Calculated properties

Formula & Space group & Functional & Remark & LO(Γ) frequency [cm-1] & experimental value \\
\hline
spinel ZnCo2O4 & - & DFT (LDA) & the highest of several & 668 & - \\
chalcopyrite ZnGeP2 & I-42d & HSEsol & the highest of several in any direction & 419 & - \\
rock-salt NbC & Fm-3m & rVV10 & the same as its TO mode, since it is a metal in this method & 498 & - \\
zircon-type LuVO4 & I41/amd, no. 141 & DFT-PBE & the highest of several in any direction & 930 & - \\
ZnCr2O4 & Fd-3m & PBEsol+U, on the crystal relaxed again in that, with a U of 2.8 eV on Cr & the highest of several & 686 & - \\
ZnGa2O4 spinel & - & r²SCAN+D3 & the highest of several & 676 & - \\
rocksalt AgF & - & r²SCAN+D4 & the same as its TO mode, since it is a metal in this method & 200 & zone-centre LO phonon 9.6 THz (NaCl structure) \\
calomel (HgCl) & - & revPBE & it relaxed far from the starting structure; the highest of several in any direction & 305 & - \\
EuF2 & Fm-3m & revPBE+D3 & the same as its TO mode, since it is a metal in this method & 162 & zone-centre LO phonon 347 cm⁻¹ (fluorite, 298 K) \\
wurtzite CdS & - & r²SCAN+rVV10 & the highest of several in any direction & 300 & zone-centre LO phonon 300 cm⁻¹ (infrared reflectivity) \\
ZnAl2O4 spinel & Fd-3m, no. 227 & PBE+D3 & the highest of several & 803 & - \\
delafossite CuGaO2 & R-3m, no. 166 & RPBE & the highest of several in any direction & 683 & - \\
β-K2CrO4 & - & DFT-r2SCAN & the highest of several in any direction & 992 & - \\
LiNiPO4 & Pnma, no. 62 & PBE0 & the highest of several in any direction & 1195 & - \\
K3GdF6 & P21/c, no. 14 & r²SCAN+rVV10 & the highest of several in any direction; with HSE06's ε∞ & 448 & - \\
rocksalt YbS & - & r²SCAN+D4 & the same as its TO mode, since it is a metal in this method & 232 & zone-centre LO phonon 272 cm⁻¹ (300 K) \\
alpha-KHF2 & - & DFT-PBEsol & the highest of several in any direction & 1860 & - \\
perovskite KMgF3 & Pm-3m, no. 221 & PBE+D3 & the highest of several & 543 & - \\
orthorhombic Sb2S3 & - & DFT-PBEsol & the highest of several in any direction & 325 & - \\
osbornite (TiN) & - & vdW-DF3-opt2 & the same as its TO mode, since it is a metal in this method & 530 & - \\
rocksalt EuS & - & revPBE & the same as its TO mode, since it is a metal in this method & 180 & zone-centre LO phonon 278 cm⁻¹ (cubic, 2 K, IR measurement) \\
anatase TiO2 & - & DFT-r2SCAN & the highest of several in any direction & 860 & - \\
rutile-type ZnF2 & - & revPBE+D3 & the highest of several in any direction & 477 & - \\
scheelite SrWO4 & I41/a & r²SCAN+D3 & the highest of several in any direction & 908 & - \\